{"compound": "monoclinic BaTeO₃", "space_group": "P2₁", "method": "r²SCAN", "formation energy [eV/atom]": -2.08}
{"compound": "orthorhombic C₅H₉O₄PS", "space_group": "Pna2₁", "method": "r2SCAN+rVV10", "formation energy [eV/atom]": -0.55}
{"compound": "monoclinic CoNi₄Pt₃", "space_group": "C2/m", "method": "r²SCAN", "formation energy [eV/atom]": -0.06}
{"compound": "monoclinic PrTbYb₂S₆", "space_group": "P2₁/m", "method": "r2SCAN+rVV10", "formation energy [eV/atom]": -2.26}
{"compound": "hexagonal YFe₄B", "space_group": "P6/mmm", "method": "r²SCAN", "formation energy [eV/atom]": -0.16}
{"compound": "monoclinic GaSiTe₃", "space_group": "C2/m", "method": "r2SCAN+rVV10", "formation energy [eV/atom]": -0.14}
{"compound": "triclinic C₁₀H₉NO₆Zn", "space_group": "P1̄", "method": "r2SCAN+rVV10", "formation energy [eV/atom]": -0.57}
{"compound": "trigonal La₄Ag₃Au₂", "space_group": "P3̄m1", "method": "r²SCAN", "formation energy [eV/atom]": -0.49}
{"compound": "hexagonal Hf₃NiAl₃Ge₂", "space_group": "P6̄2m", "method": "r²SCAN", "formation energy [eV/atom]": -0.62}
{"compound": "NiAlTeO6", "space_group": "P42nm", "method": "r2SCAN+U", "formation energy [eV/atom]": -1.74}
{"compound": "tetragonal Ba₂PtZn₇", "space_group": "P4̄m2", "method": "r²SCAN", "formation energy [eV/atom]": -0.30}
{"compound": "orthorhombic La₄Ni₃Ir", "space_group": "Pmm2", "method": "r²SCAN", "formation energy [eV/atom]": -0.41}
{"compound": "Hf3Co2Ir", "space_group": "P4/mmm", "method": "r²SCAN", "formation energy [eV/atom]": -0.61}
{"compound": "orthorhombic Y₂As", "space_group": "Cmcm", "method": "r2SCAN+rVV10", "formation energy [eV/atom]": -1.10}
{"compound": "Nb4W3Mo4", "space_group": "C2/m", "method": "r²SCAN", "formation energy [eV/atom]": -0.07}
{"compound": "rhombohedral LaMgPd₄Sn₂", "space_group": "R3̄m", "method": "r²SCAN", "formation energy [eV/atom]": -0.75}
{"compound": "rhombohedral Sc₄Ni₃Pt", "space_group": "R3̄m", "method": "r²SCAN", "formation energy [eV/atom]": -0.69}
{"compound": "orthorhombic AgSe", "space_group": "Cmcm", "method": "r2SCAN+rVV10", "formation energy [eV/atom]": -0.04}
{"compound": "AuSn4As2", "space_group": "P-1", "method": "r2SCAN+rVV10", "formation energy [eV/atom]": 0.00}
{"compound": "tetragonal Hf₅AlSn₂", "space_group": "I4/mcm", "method": "r²SCAN", "formation energy [eV/atom]": -0.45}
{"compound": "orthorhombic ZnB₄O₇", "space_group": "Cmcm", "method": "r²SCAN", "formation energy [eV/atom]": -2.42}
{"compound": "V4Ru3Pt2", "space_group": "C2/m", "method": "r²SCAN", "formation energy [eV/atom]": -0.33}
{"compound": "rhombohedral K₂EuNb₆F₁₈", "space_group": "R3̄", "method": "r²SCAN", "formation energy [eV/atom]": -3.13}
{"compound": "orthorhombic V₄Mn₃Ga", "space_group": "Pmmm", "method": "r²SCAN", "formation energy [eV/atom]": -0.20}
{"compound": "orthorhombic Mg₂Zn₃Ga", "space_group": "Fmmm", "method": "r²SCAN", "formation energy [eV/atom]": -0.10}
{"compound": "orthorhombic SrCu₁₀In", "space_group": "Pmmm", "method": "r²SCAN", "formation energy [eV/atom]": 0.00}
{"compound": "orthorhombic BaPd₂Zn₃", "space_group": "Cmcm", "method": "r²SCAN", "formation energy [eV/atom]": -0.53}
{"compound": "tetragonal K₄CaUSi₄O₁₄", "space_group": "P4̄n2", "method": "r²SCAN", "formation energy [eV/atom]": -2.94}
{"compound": "hexagonal Rb₃Ta₃O₆(BO₃)₂", "space_group": "P6̄2m", "method": "r²SCAN", "formation energy [eV/atom]": -2.85}
{"compound": "ThCoAs", "space_group": "P-3m1", "method": "r²SCAN", "formation energy [eV/atom]": -0.91}
{"compound": "monoclinic Y₄FeZn", "space_group": "C2/c", "method": "r²SCAN", "formation energy [eV/atom]": -0.03}
{"compound": "orthorhombic Y₉C₄OI₈", "space_group": "Pmmn", "method": "r2SCAN+rVV10", "formation energy [eV/atom]": -1.43}